HfZr7 (space group P-6m2) | anisotropic Eliashberg theory in r2SCAN | T_c (anisotropic Eliashberg, r2SCAN): 1.0 K
LiI (space group P6₃/mmc) | r2SCAN+rVV10 | bulk modulus: 23 GPa [experiment: LiI (rocksalt, Fm-3m): bulk modulus 17.1 GPa (293 K)]
NiFeS₄ (space group P2₁/c) | DFT-r2SCAN | shear modulus: 101 GPa | Young's modulus E: 235 GPa
Be₂TeSe (space group I4̄2d) | r2SCAN+rVV10 | aa component of the lattice thermal conductivity tensor at room temperature (BTE with r2SCAN force constants): 44.26 W/(m·K) | component of the lattice thermal conductivity tensor along b at room temperature (DFT-r2SCAN, BTE): 44.26 W/(m·K) | lattice thermal conductivity along [001] at room temperature obtained by solving the BTE with r2SCAN force constants: 44.75 W/(m·K) | Λ_50 at room temperature (phonon BTE, r2SCAN): 165.4 nm | isotopically pure average lattice thermal conductivity at room temperature (r2SCAN, BTE): 70.44 W/(m·K) | four-phonon scattering rate of heat-carrying phonons normalized to their total rate at room temperature (Boltzmann equation, r2SCAN functional): 6.1 %
Zr₅C₄O (space group R3̄m) | DFT-r2SCAN | density ρ: 6.67 g/cm³ | ΔE vs. competing phases: 49 meV per atom | cohesive energy: 7.56 eV atom⁻¹ | DOS at E_F: 0.30 per eV per atom
Cd₂FeSbO₆ (space group R3) | DFT-r2SCAN | calculated energy band gap: 1.48 eV
Ba4ZrTi3O12 (space group I4mm) | DFT-r2SCAN | total magnetic moment per atom: 0.00 μ_B/atom
CuPO₄ (space group C2/c) | DFT-HSE06 | calculated energy band gap: 2.27 eV